Calculated properties

r2SCAN on HSE06 geometries predicts that C on O's site next to Si on Al's site in α-Al2O3 (R-3c) (charge 0, spin 1/2, about C1 symmetry) has a net spin on all the Al atoms of 0.07 electrons, a net spin on all the C atoms of 0.74 electrons, a net spin on all the O atoms of 0.18 electrons and a net spin on all the Si atoms of 0.01 electrons.